DFT results

Within HSE (32% exact exchange) with Kumagai-Oba charge correction, the Si impurity in Al₃₆Ga₁₀B₂N₄₈ strained by −1% is found to have a depth of the (+/−) charge transition level of 0.166 eV and a photoionization energy of 2.01 eV. the Sn impurity in Al₂₆Ga₂₂N₄₈ strained by +1% was studied in HSE (32% exact exchange) with Kumagai-Oba charge correction, where its depth of the (+/−) charge transition level equals 0.235 eV and its correlation energy U of the defect center equals -0.211 eV. Within VASP (PBEsol, Makov-Payne), the Sn impurity in Al₃₀Ga₁₆B₂N₄₈ strained by +1% is found to have a depth of the (+/−) charge transition level of -0.307 eV and a correlation energy U of the defect center of 0.718 eV. Within VASP (PBEsol, Makov-Payne), the O point defect in the Al₃₈Ga₁₀N₄₈ host is found to have a depth of the (+/−) charge transition level of -0.436 eV and a photoionization energy of 1.99 eV. the S impurity in Al₃₉Ga₉N₄₈ strained by −2% was studied in HSE (32% exact exchange) with Kumagai-Oba charge correction, where its depth of the (+/−) charge transition level equals 0.309 eV and its correlation energy U of the defect center equals 0.218 eV. Within VASP (PBEsol, Makov-Payne), the O point defect in the Al₄₈N₄₈ host is found to have a depth of the (+/−) charge transition level of 0.0798 eV and a correlation energy U of the defect center of -0.0428 eV. the C point defect in the Al₄₀Ga₄In₄N₄₈ host was studied in HSE (32% exact exchange) with Kumagai-Oba charge correction, where its depth of the (+/−) charge transition level equals 1.39 eV and its correlation energy U of the defect center equals 0.945 eV. Within VASP (PBEsol, Makov-Payne), the C impurity in Al₂₂Ga₂₄In₂N₄₈ strained by +0.6% is found to have a depth of the (+/−) charge transition level of -0.312 eV, a correlation energy U of the defect center of 0.702 eV and a photoionization energy of 0.726 eV. C in Al35Ga9B4N48 was studied in VASP (PBEsol, Makov-Payne), where its depth of the (+/−) charge transition level equals 0.602 eV and its correlation energy U of the defect center equals 0.134 eV. Within HSE (32% exact exchange) with Kumagai-Oba charge correction, the C impurity in Al₃₂Ga₁₂In₄N₄₈ strained by +2% is found to have a depth of the (+/−) charge transition level of 1.08 eV and a correlation energy U of the defect center of 1.61 eV. the S point defect in the Al₄₃Ga₅N₄₈ host was studied in VASP (PBEsol, Makov-Payne), where its depth of the (+/−) charge transition level equals -0.233 eV and its photoionization energy equals 0.876 eV. Within VASP (PBEsol, Makov-Payne), the O point defect in the Al₃₉Ga₈In₁N₄₈ host is found to have a depth of the (+/−) charge transition level of -0.431 eV and a photoionization energy of 0.223 eV. Se in Al42Ga6N48 at −1% strain was studied in VASP (PBEsol, Makov-Payne), where its depth of the (+/−) charge transition level equals -0.127 eV, its correlation energy U of the defect center equals 0.363 eV and its photoionization energy equals 0.774 eV. Within VASP (PBEsol, Makov-Payne), Sn in Al38Ga6In4N48 at −1% strain is found to have a depth of the (+/−) charge transition level of 0.00407 eV, a correlation energy U of the defect center of 0.0819 eV and a photoionization energy of 1.39 eV.